{"compound": "HfV2In intermetallic", "space_group": "P4/mmm", "system": "cell parameters taken from HfZr2In", "method": "r²SCAN", "mean density of states in a window of roughly ±0.2 eV centred on E_F [states/eV per atom]": 1.026, "spin polarization around the Fermi energy [%]": -16.55, "polycrystalline shear modulus in the Voigt-Reuss-Hill approximation [GPa]": 36.04, "VRH Young's modulus [GPa]": 82.94, "elastic stiffness c11 [GPa]": 75.07, "elastic stiffness c12 [GPa]": 31.33}
{"compound": "AuPd2InSn4 intermetallic", "space_group": "P-3m1", "method": "r²SCAN", "mean density of states in a window of roughly ±0.2 eV centred on E_F [states/eV per atom]": 0.376}
{"compound": "cobalt zinc silicide Co4ZnSi3", "space_group": "R3", "method": "OFR2", "mean density of states in a window of roughly ±0.2 eV centred on E_F [states/eV per atom]": 0.308, "spin polarization around the Fermi energy [%]": -12.82, "maximum spin magnetic moment on a single atom [μ_B]": 0.595}
{"compound": "PdNi2Zn intermetallic", "space_group": "P4/mmm", "system": "cell parameters taken from PdNi2Al", "method": "AM05", "mean density of states in a window of roughly ±0.2 eV centred on E_F [states/eV per atom]": 1.070, "average electron speed at the Fermi level [10⁵ m/s]": 2.697, "spin polarization around the Fermi energy [%]": -41.99, "maximum spin magnetic moment on a single atom [μ_B]": 0.490}
{"compound": "Nb2TaV2Al intermetallic", "space_group": "C2/m", "system": "+1.5% shear deformation between [001] and [010]", "method": "AM05", "mean density of states in a window of roughly ±0.2 eV centred on E_F [states/eV per atom]": 0.978}
{"compound": "UOS", "space_group": "P4/nmm", "method": "r²SCAN", "remark": "doubtful", "mean density of states in a window of roughly ±0.2 eV centred on E_F [states/eV per atom]": 0.098, "spin polarization around the Fermi energy [%]": 98.72, "polycrystalline shear modulus in the Voigt-Reuss-Hill approximation [GPa]": 68.60, "VRH Young's modulus [GPa]": 177.4, "elastic stiffness c11 [GPa]": 239.1, "elastic stiffness c12 [GPa]": 107.2}
{"compound": "Zr2TaS5Te", "space_group": "Cm", "system": "+1% biaxial strain parallel to (001)", "method": "rVV10", "mean density of states in a window of roughly ±0.2 eV centred on E_F [states/eV per atom]": 0.462, "strain energy [meV/atom]": 1.856, "average of the two in-plane principal stresses (tension taken as positive) [GPa]": 1.221}
{"compound": "Ni5In3 intermetallic", "space_group": "Cmmm", "method": "N12", "mean density of states in a window of roughly ±0.2 eV centred on E_F [states/eV per atom]": 0.573}
{"compound": "TiNb3CN3", "space_group": "P3m1", "system": "-2.4% uniaxial strain along [11-20]", "method": "vdW-DF3-opt2", "mean density of states in a window of roughly ±0.2 eV centred on E_F [states/eV per atom]": 0.415}
{"compound": "Ni2AgSn6", "space_group": "C2/m", "method": "TASK", "mean density of states in a window of roughly ±0.2 eV centred on E_F [states/eV per atom]": 0.396}
{"compound": "mercury tin sulfide HgSnS", "space_group": "Cmcm", "system": "under 0.5 GPa", "method": "MS-B86bl", "mean density of states in a window of roughly ±0.2 eV centred on E_F [states/eV per atom]": 0.081}
{"compound": "IrCu intermetallic", "space_group": "Pm-3m", "method": "HSE", "mean density of states in a window of roughly ±0.2 eV centred on E_F [states/eV per atom]": 0.416, "spin polarization around the Fermi energy [%]": -22.05, "maximum spin magnetic moment on a single atom [μ_B]": 0.975}
{"compound": "TiRu2Ni intermetallic", "space_group": "P4/mmm", "method": "GGA-PBEsol", "mean density of states in a window of roughly ±0.2 eV centred on E_F [states/eV per atom]": 0.970, "average electron speed at the Fermi level [10⁵ m/s]": 3.971}
{"compound": "rutile VO2", "space_group": "P42/mnm", "method": "GGA-PBEsol", "mean density of states in a window of roughly ±0.2 eV centred on E_F [states/eV per atom]": 0.507, "spin polarization around the Fermi energy [%]": 81.72, "maximum spin magnetic moment on a single atom [μ_B]": 0.861}
{"compound": "B2 PuS", "method": "WC", "mean density of states in a window of roughly ±0.2 eV centred on E_F [states/eV per atom]": 1.766, "average electron speed at the Fermi level [10⁵ m/s]": 1.078, "spin polarization around the Fermi energy [%]": 89.48, "maximum spin magnetic moment on a single atom [μ_B]": 5.291}
{"compound": "tantalum nitride Ta4N5", "space_group": "I4/m", "system": "-1% biaxial strain parallel to (100)", "method": "MS1", "mean density of states in a window of roughly ±0.2 eV centred on E_F [states/eV per atom]": 0.169}